Ba1 Hf1 O8 Pb5 (Immm) was studied in r2SCAN (remark: doubtful: the cell and its end members may not have kept one structure), where its ΔE_mix vs. Fm-3m Ba6HfO8 and Fm-3m Pb6HfO8 equals -6.341 meV/atom.